DFT results

* Li7TaO6 (R3), Si substituting for Li (site 3 of 3), 3.57% Si: HSE06 hybrid DFT (remark: doubtful: a label or description may not fit the structure that was computed) mean dopant-site bond length (CN = 4) 1.912 Å
* Mg2Al2S2Se3 (P-3m1, No. 164): HSE06+D3 calculated minimum direct band gap 2.448 eV
* YScAs(100) surface (P4/nmm, No. 129), t_film = 8.1 Å: r2SCAN meta-GGA density of states within about 0.2 eV of the Fermi energy 1.026 states/eV per atom
* NiAu3As8 (R-3, No. 148), palladium at the gold position (Pd_Au), with 8.33% palladium: r2SCAN meta-GGA lattice parameter along the a axis 8.634 Å, lattice parameter c 10.58 Å, mean dopant-site bond length (CN = 6) 2.534 Å, ΔV/V (per-atom volumes) -0.649 %
* lautite (CuAsS) (Pnma), (110) surface, 7.1 Å film: vdW-DF3-opt2 calculated bandgap 0.00 eV
* Co2AlSi(110) surface (P4/mmm, No. 123), t_film = 11.4 Å: SCAN+rVV10 (remark: doubtful: it includes the strain energy of another functional's geometry) surface energy per unit area 2.42 J/m^2
* LaTl2P2S7 (C2/m, No. 12), zinc at the thallium position (Zn_Tl) (3-fold site), with 25% zinc: HSE06 hybrid DFT calculated width of the largest electronic gap close to E_F 2.225 eV, calculated E_gap (HOMO-LUMO) 0.000 eV
* VCrMnSi(110) surface (F-43m, No. 216), t_film = 4.0 Å: r2SCAN meta-GGA (remark: doubtful) surface energy per unit area 2.20 J/m^2